DFT results

compound, system, functional, remark, result
gaseous SnHMe3⁺, "doublet, cation of: hydridotrimethyltin", ωB97X-D3(BJ), -, Hirshfeld atomic charge of Sn 0.68 e; charge from Hirshfeld population analysis on the lone H bound to the central Sn -0.04 e; lowest Hirshfeld charge on a single methyl ligand 0.03 e; most positive methyl ligand charge (Hirshfeld) 0.30 e; integrated spin density on the Sn atom (Hirshfeld partitioning) 0.18; Hirshfeld ρs of the terminal H at the central Sn 0.01
gaseous SnCl3Br⁻, "doublet, anion of: bromotrichlorotin", ωB97X-D3(BJ), -, Hirshfeld atomic charge of Sn 0.33 e; lowest Hirshfeld partial charge on any Cl atom -0.36 e; most positive Hirshfeld charge on a single Cl atom -0.31 e; Hirshfeld atomic charge of Br -0.36 e; integrated spin density on the Sn atom (Hirshfeld partitioning) 0.38; minimum Hirshfeld spin population on any Cl atom 0.07
gaseous Sn(NEtMe)3⁺, "singlet, cation of: tris(ethylmethylamido)tin", ωB97X-D3(BJ), the ion is at best metastable, Hirshfeld atomic charge of Sn 0.77 e; least positive Hirshfeld charge on one ethylmethylamido ligand 0.05 e; most positive Hirshfeld charge on one ethylmethylamido ligand 0.09 e
gaseous SnH2Br2, name: dibromodihydridotin, ωB97X-D3(BJ), -, Hirshfeld atomic charge of Sn 0.45 e; Hirshfeld charge q(H) per atom -0.06 e; Hirshfeld charge q(Br) per atom -0.17 e